{"formula": "Sm-Co-Ga compound SmCoGa", "sg": "P4/nmm", "xc": "PBEsol+SOC", "density of states within about 0.2 eV of the Fermi level [states/eV per atom]": 3.431, "largest spin moment on one atom [μB]": 5.447, "largest orbital moment on one atom, in size [μB]": 1.932}
{"formula": "Ti-Ir compound TiIr5", "sg": "F-43m", "case": "cell parameters taken from TiCo5", "xc": "vdW-DF-cx", "density of states within about 0.2 eV of the Fermi level [states/eV per atom]": 0.965}
{"formula": "DyHgPb", "sg": "F-43m", "xc": "DFT-PBEsol", "density of states within about 0.2 eV of the Fermi level [states/eV per atom]": 3.058, "mean Fermi velocity [10⁵ m/s]": 0.871, "spin polarisation near the Fermi level [%]": -85.38, "largest spin moment on one atom [μB]": 4.495}
{"formula": "ZrSn2Se5Te", "sg": "P3m1", "case": "cell parameters taken from Sn2TiSe5Te", "xc": "DFT-HSE06", "density of states within about 0.2 eV of the Fermi level [states/eV per atom]": 0.112}
{"formula": "Pd4In3Sn3", "sg": "P3m1", "xc": "DFT-r2SCAN", "remark": "doubtful", "density of states within about 0.2 eV of the Fermi level [states/eV per atom]": 0.340}
{"formula": "Fe2YLaCSi2", "sg": "Cm", "xc": "DFT-HSE06", "density of states within about 0.2 eV of the Fermi level [states/eV per atom]": 0.256}
{"formula": "Ni2GeSi", "sg": "P4/nmm", "case": "+3% biaxial strain in the (001) plane, other dimensions held", "xc": "DFT-PBEsol", "remark": "doubtful", "density of states within about 0.2 eV of the Fermi level [states/eV per atom]": 0.328, "energy relative to the unstrained cell [meV/atom]": 22.50}
{"formula": "Mo-Pt-Cu compound MoPt5Cu4", "sg": "P4/mmm", "case": "biaxially strained by -1% in the (001) plane", "xc": "DFT (LDA)", "density of states within about 0.2 eV of the Fermi level [states/eV per atom]": 0.776}
{"formula": "ordered PbGe0.75Sn0.25", "sg": "Cmm2", "xc": "optPBE-vdW", "density of states within about 0.2 eV of the Fermi level [states/eV per atom]": 0.265}
{"formula": "Ti2CrN3", "sg": "I4/mmm", "xc": "LAK", "density of states within about 0.2 eV of the Fermi level [states/eV per atom]": 0.447, "spin polarisation near the Fermi level [%]": 1.15, "largest spin moment on one atom [μB]": 2.685}
{"formula": "Co-Pt compound CoPt", "sg": "R-3m", "case": "pressure: 10 GPa", "experiment": "CoPt (CuAuI type, P4/mmm) at ambient pressure: ordered moment 1.6 μB (for Co, ordered)", "xc": "DFT (LDA)", "density of states within about 0.2 eV of the Fermi level [states/eV per atom]": 1.022, "mean Fermi velocity [10⁵ m/s]": 4.073, "spin polarisation near the Fermi level [%]": -63.45, "largest spin moment on one atom [μB]": 1.863}
{"formula": "CaSb2O6", "sg": "P4/mmm", "xc": "DFT-PBEsol", "density of states within about 0.2 eV of the Fermi level [states/eV per atom]": 0.164}
{"formula": "Cu3Au-type SnPt3", "xc": "AM05", "density of states within about 0.2 eV of the Fermi level [states/eV per atom]": 0.304, "mean Fermi velocity [10⁵ m/s]": 3.107}
{"formula": "Li-Nb-Pt compound LiNbPt2", "sg": "P4/mmm", "case": "biaxially strained by -1% in the (001) plane", "xc": "DFT-PBEsol", "density of states within about 0.2 eV of the Fermi level [states/eV per atom]": 0.593, "mean in-plane stress, positive in tension [GPa]": -2.430}
{"formula": "L12 Cu3Pt", "case": "biaxially strained by -1% in the (110) plane", "xc": "vdW-DF", "density of states within about 0.2 eV of the Fermi level [states/eV per atom]": 0.392}
{"formula": "1T-TiSe2", "sg": "P-3m1", "case": "at 0.5 GPa", "xc": "r2SCAN+D3(BJ)+SOC", "density of states within about 0.2 eV of the Fermi level [states/eV per atom]": 0.234}
{"formula": "europium platinum silicide (Eu2Pt6Si)", "sg": "C2/m", "xc": "DFT-r2SCAN", "density of states within about 0.2 eV of the Fermi level [states/eV per atom]": 1.437, "spin polarisation near the Fermi level [%]": 78.03, "largest spin moment on one atom [μB]": 6.624}
{"formula": "NbZrSe2Te2", "sg": "P3m1", "xc": "rVV10", "density of states within about 0.2 eV of the Fermi level [states/eV per atom]": 0.615}
{"formula": "molybdenum zirconium nitride (Mo4ZrN4)", "sg": "I4/m", "xc": "r2SCAN+SOC", "density of states within about 0.2 eV of the Fermi level [states/eV per atom]": 0.417}
{"formula": "zirconium selenide (ZrSe2)", "sg": "P4/nmm", "case": "cell parameters taken from PuSe2", "xc": "DFT-r2SCAN", "density of states within about 0.2 eV of the Fermi level [states/eV per atom]": 0.343}
{"formula": "Mn3AsCl2Br", "sg": "Pm", "case": "-1.5% biaxial strain in the (010) plane, other dimensions held", "xc": "DFT-r2SCAN", "density of states within about 0.2 eV of the Fermi level [states/eV per atom]": 0.484, "spin polarisation near the Fermi level [%]": -81.35, "largest spin moment on one atom [μB]": 4.450}
{"formula": "yttrium bismuth carbide (Y2BiC2)", "sg": "I4/mmm", "xc": "rMS-RPBEl", "density of states within about 0.2 eV of the Fermi level [states/eV per atom]": 0.299}
{"formula": "strontium nickel germanide (SrNiGe2)", "sg": "Cmcm", "xc": "EV93", "density of states within about 0.2 eV of the Fermi level [states/eV per atom]": 0.517}
{"formula": "ruthenium cobalt silicide (RuCoSi)", "sg": "P4/nmm", "xc": "PBEsol+SOC", "density of states within about 0.2 eV of the Fermi level [states/eV per atom]": 1.271, "largest spin moment on one atom [μB]": 0.272, "largest orbital moment on one atom, in size [μB]": 0.014}